| Compound | System | Functional | Remark | Result |
|---|---|---|---|---|
| amorphous Si3N4 with surface densities of 4.3 NH2 and 4.3 NH per nm² | reaction [C5H7O2]* + Ru(dmbd)(CO)3 → [C5H7O2]Ru(dmbd)(CO)2* + CO (Ru(dmbd)(CO)3 = tricarbonyl(2,3-dimethylbutadiene)ruthenium) at a full inhibitor layer of acetylacetone (enol) (bound by Hacac + NH2* → C5H7O2* + NH3; 3.4 per nm²), 1.16 nm² periodic slab model | r2SCAN+rVV10 | an unconfirmed saddle; one patch of a glass that a learned potential made; the slab has a lower form | reacting Ru···O separation at the transition state 2.60 Å; reacting Ru···C separation at the transition state 2.47 Å |
| OH-terminated amorphous InGaZnO4 (6.9 OH nm⁻²) | C atom (in C5HF6O2; bonded to O and 2 C; one of 2 alike) of reacted hexafluoroacetylacetone (enol) (split into C5HF6O2 (on Ga) and H (on O)), at a coverage of 0.86/nm² | HSE06 ΔSCF on r2SCAN+rVV10 geometries | its lab check passed, but had no case like this; one small patch, and a learned potential made the glass; the surface is metastable, as it has a lower form; other products may be lower; less sure, as electrons probably drifted into a level that the hole pulls down | E_B(C 1s) (adsorbate-free surface E_vac = 0, calibrated to one experimental line) 292.85 eV |